formula & space group & system & method & remark & result & experiment \\
\hline
Nb$_5$S$_2$ & I4/mmm & - & r2SCAN+rVV10 & - & theoretical density 7.32 g/cm^3; energy above the lowest-energy combination of other phases 48 meV/atom; cohesion energy 6.39 eV per atom; density of states at the Fermi level 0.68 per eV per atom & - \\
CdGaTe$_2$I & Cm & - & r2SCAN+rVV10 & - & bulk elastic modulus 24 GPa & - \\
ZnWS$_4$ & I$\bar{4}$ & - & r2SCAN+rVV10 & - & theoretical density 4.39 g/cm^3; energy above the lowest-energy combination of other phases 247 meV/atom; cohesion energy 4.27 eV per atom & - \\
Sc$_2$SeS$_2$ & C2/m & - & DFT-r2SCAN & - & formation enthalpy -2.1 eV per atom & - \\
LaFeO3 & Cmcm & - & DFT-r2SCAN & - & theoretical density 5.29 g/cm^3; energy above the lowest-energy combination of other phases 59 meV/atom; cohesion energy 6.15 eV per atom & LaFeO3 (orthorhombic perovskite, Pbnm, Pnma): density = 6.705 g/cm³ (powder, XRD Rietveld refinement) \\
Ti$_3$CrCo$_6$Si$_2$(10$\bar{1}$3) surface & P3m1 & - & DFT-r2SCAN & - & E$_{surf}$ 2.5 J m-2 & - \\
TcTe$_2$O$_6$(101) surface & P$\bar{4}$2$_1$m & - & DFT-r2SCAN & - & E$_{surf}$ 0.6 J m-2 & - \\
MoO$_2$(SeO$_3$) & P$\bar{1}$ & - & r2SCAN+rVV10 & - & formation enthalpy -1.5 eV per atom & - \\
GaRuNbO$_6$ & P$\bar{1}$ & - & DFT-r2SCAN & - & volume 11 Å^3/atom & - \\
CuFe(CO$_3$)$_2$ & P2$_1$ & - & r2SCAN+U+rVV10 & - & magnetic moment per atom 0.0 μB/atom & - \\
NaCuSn$_2$F$_{10}$·2H$_2$O(010) surface & P1 & - & DFT-r2SCAN & - & E$_{surf}$ 0.2 J m-2 & - \\
ZnIn$_2$SnSb$_4$ & P$\bar{4}$2c & - & r2SCAN+rVV10 & - & magnetic moment per atom 0.0 μB/atom & - \\
IrV2O6 & P42/mnm & double counting: fixed, bands: r2scan, kelvin: 600 & r2SCAN+DMFT at 600 K with a fixed double counting, paramagnetic & - & gap in the paramagnetic DMFT spectral function 0.0 eV; maximum persistent local magnetic moment along one axis in the paramagnetic state (DMFT) 0.45 μB; largest unscreened (instantaneous) local moment along one axis within DMFT 1.57 μB & - \\
Sc$_2$TiMnRh$_2$ & P$\bar{3}$m1 & - & DFT-PBEsol & the magnetic order is undecided & magnetic moment per atom 0.0 μB/atom & - \\
rock-salt PbSe & Fm-3m & (100) surface & DFT-r2SCAN & - & E$_{surf}$ 0.2 J m-2 & - \\
V$_2$OCl$_4$ & C2/m & - & r2SCAN+U+rVV10 & - & formation enthalpy -1.7 eV per atom & - \\